Computed values

A slab cut parallel to the (11-20) plane of CoPt (film thickness ~8 Å, {110}-oriented with respect to the parent cubic axes) was studied in r²SCAN, where its DOS within ~0.2 eV of EF equals 0.951 states/eV per atom, its spin polarisation near the Fermi level equals -71.07 % and its highest spin magnetic moment among all atomic sites equals 2.164 Bohr magnetons.
Within PBE, the (11-20) face of LiCuPb (P63/mmc, #194) (4.7 Å thick film) is found to have an electron work function of 3.9 eV.